Computed values

Q: What does LDA give for ordered Mg₀.₅Cd₀.₅S [No. 156]?
A: The calculated direct band gap is 2.016 eV.

Q: What does LDA give for OsIrS₄ [No. 10]?
A: The density of states N(E) averaged over approximately EF ± 0.2 eV is 0.902 states/eV per atom.